Compound  Symmetry  System  Theory  Remark  Surface energy per unit area [J m-2]
ZrCoGe  Pnma  (001) surface, 10.7 Å film  HSE06  doubtful: it includes the strain energy of another functional's geometry  2.65